Computed values

| crystal | space group | system | theory | remark | result |
|---|---|---|---|---|---|
| Ne + Sc system (two neutral atoms in free space) | - | lowest electronic state found, classical scattering by the repulsive part of the potential, by centre-of-mass energy | scalar-relativistic r2SCAN | not checked against measurements | transport cross section at 100 eV 2.58 Å²; transport cross section at 300 eV 1.37 Å²; transport cross section at 1000 eV 0.654 Å²; transport cross section at 3000 eV 0.271 Å² |
| the gas-phase ion-pair formation e⁻ + MgCp(NHMe) → MgCp⁻ + NHMe⁺ (rearranged) + e⁻ | - | - | B2GP-PLYP-D3(BJ)//ωB97X-D3(BJ) | not checked against measurements | thermochemical reaction threshold ΔE(0 K) 8.16 eV |
| 180° (100) wall between ferroelectric domains of Pca21 orthorhombic ZrO2 | - | with the tetragonal pattern reversed and the polar layers in register | r2SCAN+rVV10 | not checked against measurements | calculated Eg (of a single domain, on the supercell's k-mesh) 4.4 eV; calculated Eg (with the walls, on the supercell's k-mesh) 4.4 eV; VBM shift relative to a single domain -0.03 eV; ΔE_CBM (vs. single domain) -0.01 eV |
| reactant complex of the gas-phase protolysis Al(CH3CH(CH3)O)(CH3)2 + HCOOH → Al(CH3CH(CH3)O)(HCOO)(CH3) + CH4 | - | singlet | r2SCAN-D4//ωB97X-D3(BJ) | not checked against measurements | H(298 K) − ΣH(free reactants, 298 K) -79.7 kJ/mol |
| the reaction Co(CH3N(CH3)CH2CHN(CH3)CH3)Cl2* → CoCl2* + CH3N(CH3)CH2CHN(CH3)CH3* on Al/Co-terminated CoAl(110) | - | - | harmonic transition-state theory on rev-vdW-DF2 | this method missed its lab check on barriers; the barrier may be far too high, as the path may not begin at the reactant's lowest pose | base-10 logarithm of the forward reaction rate constant in s⁻¹ at 200 °C 3.5; base-10 logarithm of the forward reaction rate constant in s⁻¹ at 300 °C 5.0; base-10 logarithm of the forward reaction rate constant in s⁻¹ at 400 °C 6.1; lg(k_rev/s⁻¹) at 300 °C, site-normalised, unit coverages 3.2 |
| amorphous mixed oxide of indium, gallium and zinc in the atomic proportions 3:1:2 | - | In atom (bonded to 5 O; 3.79 Å from the defect) at an O vacancy holding one H (charge +1; as H on metal; the missing O was bonded to 1 In and 3 Zn; nearest metals Zn at 2.0 Å, In at 2.1 Å, Zn at 2.4 Å, Zn at 2.5 Å and Zn at 3.4 Å) | DFT-r2SCAN | not checked against measurements; a learned potential made the glass; without the cell's charged background, about 0.2 eV higher per unit of positive charge; with the core hole its sign may differ | In 1s binding energy shift in the initial-state approximation, relative to the In mean in the pristine film 0.32 eV; In 1s binding energy shift without final-state effects, relative to the same atom in the absence of the defect 0.13 eV |
| rutile (101) TiO2/GeO2 SL | - | 2 and 1 cation planes in turn, stress-free, space group P21/c, the ideal rutile cell's axes, single domain at 0 K and fixed strain | DFT-PBEsol | the same calculation in r2SCAN+rVV10 missed its lab check; undoped rutile TiO2 comes out much too soft | lowest principal value of the static dielectric constant κ 34.6; middle eigenvalue of the static dielectric tensor 37.8; maximum principal static relative permittivity 47.3 |
| reaction Ru(Me-amd)(CO)* → Ru(CO)* + Me-amd* on Ru(0001) precovered with 9.8 O per nm² | - | 1.02 nm² cell, Me-amd: N,N'-dimethylacetamidinate | r2SCAN+rVV10//rev-vdW-DF2 | this method puts whole depositions too far uphill | ΔE of reaction with adsorbates at infinite separation -0.06 eV |
| gaseous Zr(NMe2)⁻ | - | triplet, anion of: (dimethylamido)zirconium | ωB97X-D3(BJ) | - | Zr–N interatomic distance 2.079 Å |
| Al3Li | Pm-3m | Li vacancy | DFT-r2SCAN | this method missed its lab check on diffusion in compounds | effective formation energy at 300 °C and exact stoichiometry 0.62 eV |
| wurtzite AlN with Sc on 20.8% of the cation sites | - | stress-free, one quasi-random Al38Sc10N48 cell, uniform polarization reversal through the layered hexagonal structure | r2SCAN+rVV10 | not checked against measurements | ferroelectric switching barrier 139.7 meV per formula unit; energy offset of the reversed-polarization state from the starting state, without dopant migration 2.2 meV per formula unit |
| polar Pca2₁ phase of ZrO2 with 6.25 cat.% Si | - | (001) film at -3% biaxial strain, one quasi-random Zr30Si2O64 cell, uniform polarization reversal with the polar and spacer layers swapping roles | HSE06 on r2SCAN+rVV10 geometries | - | calculated Eg (at the transition state) 5.6 eV |